Task: estimate the HSE06 result for manganese on the zirconium site (MnZr) in monoclinic zirconium dioxide [P2_1/c] (charge -1, spin 2, about C1 symmetry, nucleus: O with 3 Zr at 2.07 to 2.13 Å, 2.78 Å from the atom with the most spin).
Answer: net p spin on the atom (in its PAW sphere) 0.009 electrons

Q: What does r2SCAN+rVV10 give for a gain peak (mostly the O-H stretch of weakly hydrogen-bonded OH bonded to Si) in the infrared difference spectrum (after less before, reacting groups only, field normal to the surface, 20 cm-1 line width) of the step O-H* + Ir(MeCp)(chd) → O-Ir(chd)* + MeCpH (chd = 1,3-cyclohexadiene) on alpha-cristobalite SiO2 (101) surface carrying 4.9 × 10¹⁴ single silanols/cm² (lateral cell size 1.6 nm²) (remark: not checked against measurements; the product may have lower forms)?
A: The infrared intensity gained (per cell, as that of one line of the same height) is 2.7 km/mol.

Task: estimate the r²SCAN result for a Ga atom (bonded to 5 O; 3.94 Å from the defect) at an O vacancy (charge 0; the missing O was bonded to 1 In, 1 Ga and 1 Zn; nearest metals In at 1.8 Å, Ga at 2.0 Å, Zn at 2.2 Å, In at 3.3 Å and In at 3.5 Å) in amorphous In-Ga-Zn oxide (In:Ga:Zn = 2:3:1) (remark: such values missed their lab check; a learned potential made the glass; includes a lasting rearrangement of the glass).
Answer: quadrupole coupling C_Q of ⁷¹Ga -22.1 MHz and field-gradient asymmetry η 0.71

Q: What does PBEsol ΔSCF on HSE06 geometries give for a Ga atom (bonded to 4 O at 1.80 to 1.94 Å; 3.7 Å from the defect's centre; 1.1 Å into the amorphous In3GaZn2O8 from the interface) at an O vacancy with added 2 H (charge +4; 0.3 Å into the amorphous In3GaZn2O8 from the interface) in a stack of amorphous HfO2 film on amorphous In3GaZn2O8 (remark: atoms' shifts narrowly missed their lab check; one small model of the interface; includes a wider rearrangement of the stack; the passivant doesn't stay bonded at the defect)?
A: The core-level Ga 2p binding-energy shift (relative to the mean line inside the amorphous In3GaZn2O8 without the defect) is 0.75 eV, the initial-state part of the Ga 2p shift (relative to the mean line inside the amorphous In3GaZn2O8 without the defect) is 0.82 eV and the final-state (screening) part of the Ga 2p shift (relative to the mean line inside the amorphous In3GaZn2O8 without the defect) is -0.07 eV.

Q: What does HSE06 give for interstitial Ag in rutile MgF2 [P42/mnm] (remark: a lower state may be missing; the guest may have taken a host atom's site; this method missed its lab check)?
A: The highest stable charge is 2 e and the lowest stable charge is -1 e.

Task: estimate the r²SCAN result for ZnTe (zinc telluride) [F-43m] (pure shear stress on the (111) plane in the [-1-12] direction).
Answer: strain energy (at 1.4% shear strain) 0.4 meV/atom, strain energy (at 3.5% shear strain) 2.3 meV/atom, strain energy (at 7% shear strain) 9.3 meV/atom, strain energy (at 10.5% shear strain) 21.4 meV/atom, strain energy (at 14% shear strain) 39.0 meV/atom and strain energy (at 17.5% shear strain) 62.1 meV/atom

Q: What does DD-RSH-CAM give for iron on the niobium site (FeNb) in B-niobium(V) oxide [C2/c] (remark: this charge state isn't settled)?
A: The distance from the Fe atom to its nearest neighbour, O (charge +7) is 1.80 Å, the displacement of the Fe atom from the lattice site (charge +7) is 1.39 Å, the distance from the Fe atom to its nearest neighbour, O (charge +5) is 1.81 Å, the displacement of the Fe atom from the lattice site (charge +5) is 1.09 Å, the distance from the Fe atom to its nearest neighbour, O (charge -1) is 1.95 Å and the displacement of the Fe atom from the lattice site (charge -1) is 0.19 Å.

Q: What does r2SCAN ΔSCF give for potassium on the gallium site (KGa) in beta-gallium(III) oxide (charge -2, on the Ga site with 6 O at 1.94 to 2.07 Å, atom: Ga with 4 O at 1.76 to 1.87 Å, 3.4 Å from the defect) (remark: such values missed their lab check, which had only other elements)?
A: The core-level Ga 2p binding-energy shift (relative to the same site in the perfect crystal) is -0.90 eV, the core-level Ga 2p binding-energy shift (relative to the mean over Ga's sites in the perfect crystal) is -0.86 eV, the initial-state part of the Ga 2p shift (relative to the same site in the perfect crystal) is -0.90 eV and the final-state (screening) part of the Ga 2p shift (relative to the same site in the perfect crystal) is 0.00 eV.

Task: estimate the r2SCAN+rVV10 result for a shorted metal-ferroelectric-metal structure of Pca2_1 Hf0.5Zr0.5O2(001) with W(110) as top and bottom electrodes (thickness 8 cation planes, ordered alloy, bcc W electrodes strained onto the film, abrupt single-domain, P with respect to cubic fluorite, polarized bottom→top, an extra O atom sitting between cation planes 2 and 3 counted from the bottom, one per 79 Å², no net cell charge, planes counted from the interface the polarization points away from) (remark: not checked against measurements; the added atom left the layer that it was put in).
Answer: density of states at the Fermi level in cation plane 7 0.0088 per eV per cation and density of states at the Fermi level in cation plane 8 0.21 per eV per cation

Q: What does optB88-vdW//rev-vdW-DF2 give for AlH(CH3)2/NiAl(110) (Al/Ni termination, Cp precoverage 3.7 nm⁻²) (simulation cell of 1.64 nm² in the surface plane) (remark: the same calculation in rev-vdW-DF2 missed its lab check on clean surfaces; the layer rearranges into a higher form than its reference, and a lower one may exist; the clean surface's cell may differ in width)?
A: The change in adsorption energy from the clean surface (positive if weaker) is 0.38 eV.

Task: estimate the r²SCAN result for the bound C–vacancy pair, with the vacancy on the Rh site, in RhSi (rhodium silicide) [Pnma] (C with 4 Si and 1 Rh neighbours, host Si off its lattice sites, vacancy formation included, μ_C from diamond, μ_Rh from elemental Rh) (remark: not checked against measurements).
Answer: solution energy (without zero-point energy) 4.43 eV

Q: What does transition-state theory on RPBE with r2SCAN+rVV10's prefactor give for a single O adatom on bare CoSi2(111), ending in a Si-Co-Si trilayer (remark: the same calculation in r2SCAN+rVV10 missed its lab check on barriers)?
A: The rate per path of hopping in the easiest direction (25 °C) is 69000 s⁻¹, the rate per path of hopping in the easiest direction (100 °C) is 3e+06 s⁻¹, the rate per path of hopping in the easiest direction (250 °C) is 2.3e+08 s⁻¹ and the rate per path of hopping in the easiest direction (400 °C) is 2.5e+09 s⁻¹.

Task: estimate the HSE06 result for N on O's site next to N on O's site in HfZrO4 [Pc] (an ordered alloy, in its lowest form at each charge) (remark: the supercell may bias an open shell's anisotropy; not checked against measurements).
Answer: lowest principal value of the elastic dipole (positive if it expands the crystal) (charge +3, Fermi level at the valence band top) 10.9 eV, middle principal value of the elastic dipole (positive if it expands the crystal) (charge +3, Fermi level at the valence band top) 14.5 eV and highest principal value of the elastic dipole (positive if it expands the crystal) (charge +3, Fermi level at the valence band top) 24.1 eV

Q: What does ωB97X-D3(BJ) give for the gas-phase conversion of SiCl4 to SiCl3SCH3 via protonolysis by CH3SH with release of HCl?
A: The Si-Cl distance (reacting bond in the first reactant) is 2.02 Å, the Si-Cl Mayer bond order (reacting bond in the first reactant) is 1.25, the Hirshfeld charge on the Si in the first reactant is 0.34 e, the H-S distance (reacting bond in the second reactant) is 1.34 Å and the H-S Mayer bond order (reacting bond in the second reactant) is 0.98.

Q: What does optB88-vdW//rev-vdW-DF2 give for the reaction Si3H8* + Cl* → SiH3SiH2SiH2* + HCl* on Si-terminated NbSi2(10-12) precovered with 9.1 Cl per nm² (simulation cell of 1.53 nm² in the surface plane) (remark: the same calculation in rev-vdW-DF2 missed its lab check on clean surfaces' barriers; the surface itself rearranges; the layer rearranges into a lower form than its reference; the layer rearranges into a higher form than its reference, and a lower one may exist; the layer has a lower arrangement that the search missed; the barrier may be too high, as the path starts above the reactants' lowest state; the search may have missed a lower arrangement of the layer; may include a further rebuilding of the surface)?
A: The reverse activation barrier from the separately adsorbed products is 2.01 eV.

Q: What does r2SCAN with semicore states give for an O atom (bonded to 2 Ga and 1 Zn at 1.83 to 2.00 Å) (the lower in coupling of 2 such) in non-crystalline Ga-Zn oxide of metal composition Ga:Zn = 1:2 (undefected host, quenched structure no. 4) (remark: such values missed their lab check; a learned potential made the glass)?
A: The quadrupole coupling C_Q of ¹⁷O is 4.35 MHz.

Q: What does HSE06-D3(BJ)//r2SCAN+rVV10 give for the etch step SF6(g) → 3 F (each on 1 Al) + SF3 (on 1 N) (SF6 breaking its S-F bond) on clean AlN(10-10) surface (periodic slab with a lateral area of 0.93 nm²) (remark: not checked against measurements; a spin crossing wasn't calculated; its electronic state is in doubt)?
A: The activation barrier (from the adsorbed state) is 0.48 eV, the transition-state energy (relative to the separated reactants) is 0.11 eV, the reverse barrier is 5.56 eV and the overall barrier (largest rise from any state to a later one) is 0.48 eV.

Q: What does PBEsol give for a lone Zr adatom on stepped Rh(111) at the B step (triangular microfacet)?
A: The energy at the step's foot relative to the terrace is -0.834 eV.

Q: What does PBE0-D3(BJ)//ωB97X-D3(BJ) give for V(tBu)Cl3(g) → VCl3(g) + tBu(g) (remark: not checked against measurements)?
A: The bond dissociation energy at 0 K is 1.55 eV.

Task: estimate the r2SCAN-D4/SMD//B3LYP-D4 result for Ge–Si bond oxidation by peracetic acid in water (Ge(GeH3)(SiH3)(OH)–SiH3 cluster model of SiGe) (3 extra explicit H2O, [etchant] = 1 M, multistep oxidation pathway) (remark: this method missed its lab check; the vibrations don't confirm a saddle; ωB97M-V's barriers for Ge and SiGe are far above those from measured etch rates).
Answer: log10 of the Eyring rate per bond in s⁻¹ (25 °C, 1 mol/L of etchant) 0.7

Q: What does r2SCAN+rVV10 give for non-polar orthorhombic (Pbcn) HfO2 with Al on 3.12% of the cation sites and H on 1.56% of the anion sites (stress-free, one quasi-random Hf31AlO63H cell)?
A: The effective coordination number of Al is 5.0, the mean bond length of Al is 1.895 Å, the effective coordination number of Hf is 5.8, the mean bond length of Hf is 2.079 Å, the effective coordination number of O is 2.9 and the mean bond length of O is 2.072 Å.

Task: estimate the r²SCAN result for vacancy-mediated zirconium diffusion in Ni2Al3 [P-3m1] (substitutional on the Ni site, paired with V_Ni).
Answer: Bader charge of Zr (at the transition state) 1.04 e, magnetic moment of Zr (at the transition state) 0 μB, relaxation volume (at the transition state) 17.3 Å³, shortest Zr-Al distance (at the transition state) 2.62 Å and shortest Zr-Ni distance (at the transition state) 2.63 Å

Task: estimate the optB86b-vdW on r2SCAN geometries result for vacancy-mediated scandium diffusion in TiSi2 (titanium disilicide) [Fddd] (on the Ti sublattice, in a pair with one Ti vacancy, cell setting with a < b < c) (remark: not checked against measurements).
Answer: solute-vacancy binding energy (positive if they attract) 0.11 eV

Q: What does r2SCAN ΔSCF on r2SCAN+rVV10 geometries give for a surface Si atom (bonded to 3 N, and to C of the adsorbate; 0.2 Å below the adsorbate-free surface's top heavy atom; one of 2 alike) beside reacted GaEt3 (split into C2H5Ga (on N) and 2 × C2H5 (on Si)) on clean β-Si3N4(0001) surface (surface coverage 0.67 nm⁻²) (remark: its lab check passed, but had no case like this; the surface is metastable, as it has a lower form; other products may be lower)?
A: The core-level Si 2p3/2 binding energy (from the vacuum level of the adsorbate-free surface, calibrated to one measured line) is 106.63 eV, the core-level Si 2p3/2 binding-energy shift (relative to the substrate's own line) is -0.17 eV, the initial-state part of the Si 2p3/2 shift (relative to the substrate's own line) is -0.14 eV and the final-state (screening) part of the Si 2p3/2 shift (relative to the substrate's own line) is -0.03 eV.